{"formula": "S absorbed interstitially beneath the Si-terminated (021) surface of C49 TiSi2", "case": "axes a < c < b, 1.2 S atoms/nm², most stable site 2.37 to 4.73 Å deep", "xc": "r²SCAN+rVV10 on rescaled rev-vdW-DF2 geometries", "remark": "the same calculation in rev-vdW-DF2 missed its lab check on pure metals; the real surface would probably be partly covered by its own adatoms; metastable, as a structure with a displaced host atom lies over 1 eV lower", "absorption energy E_abs (S from gaseous H2S minus H2, negative values exothermic) [eV]": 4.96, "energy relative to adsorbed S [eV]": 6.89}